The (100) surface plane of monoclinic CoGaAl2O6 (Cm, monoclinic) (nonmagnetic calculation) was studied in r²SCAN, where its specific surface energy equals 0.99 J/m².
Within r²SCAN, the (221) surface plane of tetragonal ZrNi4Si2 (P42/mnm, tetragonal) (nonmagnetic calculation) is found to have a specific surface energy of 2.18 J/m².